Simulation summary

HSE06+D3(BJ) gives monoclinic indium(II) selenide (C2/m) a calculated band gap of 1.30 eV. Measurements on InSe (layered) find a band gap of 1.29 eV (indirect).
HSE06 predicts that tetragonal PdNb6Ta (I4/mmm) has a density of states N(E) averaged over approximately EF ± 0.2 eV of 0.603 states/eV per atom, a polycrystalline shear modulus in the Voigt-Reuss-Hill approximation of 60.58 GPa, a VRH Young's modulus of 164.4 GPa, an elastic constant C11 of 273.7 GPa, an elastic constant C12 of 147.8 GPa and an elastic constant C13 of 150.7 GPa.